First-principles data

| formula | system | theory | minimum nonbonded I(ads)···H(surf) distance [Å] | largest change in I–Si bond distance upon adsorption [Å] | largest change in Si–H bond distance upon adsorption [Å] |
|---|---|---|---|---|---|
| SiH$_{2}$I$_{2}$ adsorbate on Si(110) with a complete Si–H termination layer | molecular adsorption, coverage 0.80 nm⁻² | r2SCAN+rVV10 | 3.42 | 0.003 | 0.002 |